DFT results

Crystal & Case & Method & Remark & Log10 of the forward rate constant in s⁻¹ (200 °C) & Log10 of the forward rate constant in s⁻¹ (300 °C) & Log10 of the forward rate constant in s⁻¹ (400 °C) \\
\hline
*SiH$_{2}$OC(CF$_{3}$)(CHC(CF$_{3}$)(O)) dissociation to *hfac + *SiH$_{2}$ on Rh(100) & hfac: hexafluoroacetylacetonate & harmonic transition-state theory on optB88-vdW//rev-vdW-DF2 & the same calculation in rev-vdW-DF2 missed its lab check on barriers; the saddle is mainly another motion than the bond's breaking; a reactant or product has no intact minimum; further bonds break past the saddle & 12.3 & 12.3 & 12.4 \\